DFT results

Formula; Space group; Case; Functional; Remark; Result
MgGa2SiN4; I-42m; bands: hse06, direction: fastest, kelvin: 300, field: 300, length: 50, height: 1.52; ensemble Monte Carlo (on r2SCAN's valleys corrected by HSE06, with an input set by hand); with an input chosen by hand; "electron peak velocity v_peak 2.68 10⁷ cm/s; electric field to reach 90% of the maximum electron drift velocity 240 kV/cm; field Ep at the maximum of the electron velocity-field characteristic 360 kV/cm; (v_peak − vd(2E_peak))/v_peak for electrons 24 %; drift velocity of electrons in an electric field of 300 kV/cm 2.61 10⁷ cm/s; electron ⟨E⟩ at 300 kV/cm 0.308 eV"
(1 1 -3)-oriented Mg2Pd2Ga surface; C2/c; -; r²SCAN; -; surface energy σ 1.17 J/m^2
Nb4NiGe; I422; spin-orbit: if heavy; r²SCAN; -; r2SCAN square-wire resistivity ρ (w = 8 nm, T = 300 K, any SOC correction included) 89.9 μΩ·cm
(1 0 0)-oriented Sr3Mg7Ga4 surface; C2/m; -; r²SCAN; -; workfunction 2.94 eV